Simulation summary

a-SiO2, 1.4 free OH per square nanometre, reaction Si* + NbF5(g) → [1 Nb in Si's place, with 1 F adsorbed]* + SiF4(g) at a top Si atom (originally bonded to 4 O), 1.45 nm² cell / RPBE//r2SCAN+rVV10 (remark: not checked against measurements; a state may be metastable; another Si also takes a fifth neighbour, which the equation doesn't show; one patch of a glass that a learned potential made; the site is in a strained three-membered ring; the surface is metastable, as it has a lower form) / ΔE_rxn of the conversion -0.56 eV
bare (0001) surface of α-Al2O3, reaction Al* + B(CH3)3(g) → [1 B in Al's place]* + Al(CH3)3(g) at a top Al atom (originally bonded to 3 O), 1.37 nm² cell / rev-vdW-DF2//r2SCAN+rVV10 (remark: not checked against measurements) / ΔE_rxn of the conversion 0.68 eV